{"formula": "Sc₂SSeTe", "sg": "R3m", "xc": "PBE+D3(BJ)", "directionally averaged hole effective mass (harmonic mean) [m_e]": 0.254}
{"formula": "rock-salt CaSe", "sg": "Fm-3m", "xc": "DFT-LDA", "directionally averaged hole effective mass (harmonic mean) [m_e]": 0.377}
{"formula": "HfTi5N6", "sg": "P-6m2", "xc": "MACE-MPA-0 (machine-learned potential)", "single-crystal elastic constant C44 [GPa]": 132.3, "Poisson's ratio νH in the Hill approximation": 0.232, "speed of sound (longitudinal, polycrystalline) [km s⁻¹]": 8.383, "isotropic aggregate VS [km s⁻¹]": 4.951, "Debye temperature ΘD from the average sound velocity [K]": 762.0}
{"formula": "cubic Co₃O₄", "xc": "r2SCAN meta-GGA", "largest atomic spin magnetic moment [μB]": 2.493, "measured": "ordered moment = 3.25 μB (for Co, 4.2 K, Co2+ site)"}